First-principles data

Q: What does DFT (r2SCAN) give for titanium platinum tin silicide (Ti4Pt4SnSi3) [I-42m, no. 121] (remark: doubtful)?
A: The conduction-band effective mass is 0.61 m0.

Task: estimate the EV93 result for PbBe4SSe4 [I-4m2, no. 119] (remark: doubtful).
Answer: conduction-band effective mass 1.90 m0

Task: estimate the DFT (r2SCAN) result for CaCd2Ga2N4 [Cm].
Answer: conduction-band effective mass 0.13 m0

Q: What does DFT-PBEsol give for AlB3SbAs3 [Pm, no. 6] (remark: doubtful)?
A: The conduction-band effective mass is 0.29 m0.

Task: estimate the DFT (r2SCAN) result for Sr2NBr [R3m, no. 160].
Answer: conduction-band effective mass 0.28 m0

Task: estimate the DFT-PBEsol result for Cd2Ge2P3Sb [C2] (remark: doubtful: the gap is so narrow that the bands may be inverted).
Answer: conduction-band effective mass 0.04 m0

Task: estimate the DFT-PBEsol result for post-aragonite SrCO3 (remark: doubtful).
Answer: conduction-band effective mass 2.31 m0

Q: What does hybrid DFT (HSE06) give for RbMg4P2Bi [R-3m, no. 166]?
A: The conduction-band effective mass is 0.14 m0.

Task: estimate the r2SCAN+D3(BJ) result for Cd5OTe4 [I-4m2, no. 119].
Answer: conduction-band effective mass 0.09 m0

Task: estimate the AK13 result for InBNAs [Amm2, no. 38].
Answer: conduction-band effective mass 0.36 m0

Task: estimate the DFT-PBEsol result for cesium sodium arsenide (CsNa2As) [Fm-3m, no. 225].
Answer: conduction-band effective mass 0.08 m0

Q: What does DFT (r2SCAN) give for Mg4STe3 [Amm2]?
A: The conduction-band effective mass is 0.27 m0.

Q: What does MS0 give for potassium gold iodide (KAuI2) [P63/mmc, no. 194]?
A: The conduction-band effective mass is 0.54 m0.

Task: estimate the BEEF-vdW result for SrAg2O2 [I41/amd].
Answer: conduction-band effective mass 0.78 m0

Task: estimate the DFT (r2SCAN) result for Ag2CuAsO4 [P1, no. 1].
Answer: conduction-band effective mass 1.11 m0

Q: What does LMBJ give for K2MgH3F [Immm]?
A: The conduction-band effective mass is 0.69 m0.

Q: What does hybrid DFT (HSE06) give for Cd2SnSiSb4 [I-4, no. 82]?
A: The conduction-band effective mass is 0.03 m0.

Q: What does DFT (r2SCAN) give for K2NaNbO8 [I-42m]?
A: The conduction-band effective mass is 3.34 m0.

Q: What does DFT (r2SCAN) give for Al2Ga2Sb3As [P3m1, no. 156]?
A: The conduction-band effective mass is 0.08 m0.

Task: estimate the r2SCAN+rVV10 result for AlPSe4 [I-4].
Answer: conduction-band effective mass 0.59 m0

Task: estimate the TASK result for Rb2Ca2AsSb [P4mm, no. 99].
Answer: conduction-band effective mass 0.85 m0

Q: What does PBEsol+D3 give for LiSb3O4F2 [Amm2] (remark: doubtful)?
A: The conduction-band effective mass is 0.46 m0.

Task: estimate the MGGAC result for Al3BP3As [Pmm2] (remark: doubtful).
Answer: conduction-band effective mass 0.33 m0

Task: estimate the DFT (r2SCAN) result for cesium gold iodide (Cs2AuI) [R3m, no. 160].
Answer: conduction-band effective mass 0.42 m0

Task: estimate the DFT-PBEsol result for Cd4Zn2SeS3Te2 [C2, no. 5].
Answer: conduction-band effective mass 0.08 m0

Task: estimate the DFT (r2SCAN) result for potassium silver chloride (K4AgCl5) [R-3m, no. 166].
Answer: conduction-band effective mass 0.65 m0

Q: What does hybrid DFT (HSE06) give for La2O2Te [P-3m1, no. 164] (remark: doubtful)?
A: The conduction-band effective mass is 0.60 m0.

Q: What does HISS give for InAl3P3Sb [R3m]?
A: The conduction-band effective mass is 0.32 m0.

Q: What does DFT (LDA) give for Sn2HfSiO8 [C2/m, no. 12]?
A: The conduction-band effective mass is 0.32 m0.

Q: What does DFT (LDA) give for KNa3H2O2Cl2 [Pm]?
A: The conduction-band effective mass is 0.41 m0.

Task: estimate the DFT (r2SCAN) result for Sn2PbS2I2 [C2/m, no. 12] (remark: doubtful).
Answer: conduction-band effective mass 0.41 m0

Q: What does LDA+U give for Zn2Al2Se3Te2 [P-3m1, no. 164]?
A: The conduction-band effective mass is 0.27 m0.